Formula  Space group  System  Theory  Ionization energy [eV]  lab value
CdZn4STe4(100) surface  Imm2  4.3 Å thick film  DFT (PBE)  5.53  -
GeSSe  P3m1  2D sheet, 2 monolayers  hybrid DFT (HSE06)  6.32  -
tetragonal WO3  P4/ncc  (100) surface, 13.4 Å film  DFT (PBE)  8.61  -
antimony sulfide  R-3m  2D sheet, 2 monolayers  r²SCAN+D3(BJ)  5.78  -
α-cadmium sulphate(100) surface  -  13.1 Å thick film  PBE+D3(BJ)  7.33  -
rock-salt potassium fluoride(001) surface  -  13.5 Å thick film  DFT (PBE)  5.96  KF (Fm-3m): ionisation energy 10.44 eV (photoelectric threshold)
2H-gallium phosphide(11-20) surface  -  3.8 Å thick film  HSE06@PBE  6.28  GaP (F-43m): ionisation energy 6 eV (approximate)
WS2  -  neutral S vacancy in a sheet, 36-atom cell  DFT (PBE)  5.78  -